Computed values

crystal, space group, functional, remark, ΔEf [eV atom⁻¹]
Mn1 Si1 Zn1, "P4/nmm, #129", DFT (LDA), not the ground state; doubtful: it includes the strain energy of another functional's geometry, -0.11
Sc8In, I4/mmm, r²SCAN+SOC, doubtful: it includes the strain energy of another functional's geometry, -0.11
Al1 As4 Ga1 Mg1 Sn1, "I-4, #82", TM, -, -0.31
Ni2 W1, "Cmcm, #63", r²SCAN+rVV10, -, -0.04